Calculated properties

[r2SCAN on r2SCAN+rVV10 geometries] amorphous InGaZnO₄ surface with OH at an areal density of 6.9 nm⁻², surface O atom (bonded to 2 H and 2 Zn; donating an H bond to F, donating an H bond to O; 0.1 Å below the adsorbate-free surface's top heavy atom) beside reacted MoF6 (turned into F6MoO (with O from the slab, on In and Zn)), adsorbed at an areal density of 0.86/nm² (remark: one small patch, and a learned potential made the glass; the surface is metastable, as it has a lower form; other products may be lower): ground-state Bader charge of O = -1.36 e, net Bader charge of the core-ionized oxygen atom, core-hole charge included = -0.91 e
[DFT (PBEsol)] hydroxylated α-Al2O3(0001), with 15.3 bridging OH per nm², band of the Si-O stretch of O bonded to two Al and Si (mixed with the skeletal bend at Si bonded to three C and O; one mode per cell) at the reacting site after the step O-H* + SiMe3(NMe2) → O-SiMe3* + HNMe2, 1.4 nm² cell (remark: the product may have lower forms): mean length of the bonds involved in the stretch = 1.671 Å